First-principles data

Compound	Space group	Method	Remark	Hole mass (harmonic mean over directions) [m_e]
BaCaSn2O6	P4/mmm	DFT-PBEsol	doubtful: two programs disagree under PBEsol	1.694